NH2 adsorbed on dehydrated a-SiO2 with strained, exposed Si sites and a free OH density of 1.4 nm⁻² (not dissociated, surface concentration 0.69E14 cm-2) was studied in r2SCAN+rVV10 (remark: one small patch, and a learned potential made the glass; the surface is metastable, as it has a lower form), where its net atoms-in-molecules (Bader) charge on the adsorbate equals -0.17 e, its adsorption-induced vacuum level shift equals -0.57 eV and its absolute net spin population of the adsorbate from Hirshfeld analysis equals 0.70 μ_B.
Ru(CH2CHCHCH)(PhEt) adsorbed on Ru(10-11) (PhEt: ethylbenzene) was studied in rev-vdW-DF2, where its net QTAIM charge on the adsorbate equals -0.79 e, its work function change upon adsorption at one adsorbate per 1.59 nm² equals -1.11 eV and its largest harmonic frequency of the adsorbed species equals 3054 cm⁻¹.
HfBr4 adsorbed on bare Mo(110) (coverage 0.89 per nm², intact) was studied in r2SCAN+rVV10 (remark: partly dissociated, with a bond stretched by over 18%), where its net atoms-in-molecules (Bader) charge on the adsorbate equals -0.96 e and its ΔΦ_ads equals -0.60 eV.
BF2 adsorbed on Rh(211) was studied in rev-vdW-DF2, where its net QTAIM charge on the adsorbate equals -0.11 e, its work function change upon adsorption at one adsorbate per 1.07 nm² equals 0.30 eV and its largest harmonic frequency of the adsorbed species equals 1135 cm⁻¹.